Simulation summary

crystal	symmetry	system	method	remark	formation energy [eV per atom]
SnBiSbTe4	C2/m	-	PET-OMat-S (machine-learned potential)	doubtful: it includes the strain energy of another functional's geometry	-0.21
InSbSeTe<sub>2</sub>	R3m, No. 160	nanosheet, 1 layer	PBE+D3(BJ)	-	-0.16